Computed values

Calculations on the etch step (*Si)(*SiH)2SiF + HF(g) → (*Si)(*SiH)SiF2 + *SiH2 (HF breaking the Si-Si chain bond) on H-covered Si(110) with one adatom bound to each topmost Si (1.25 nm² surface cell) with r2SCAN+rVV10 (remark: not checked against measurements) yield an adsorption energy E_ads before reaction (negative = exothermic) of -0.30 eV and an E(product) − E(separated reactants) of -0.42 eV.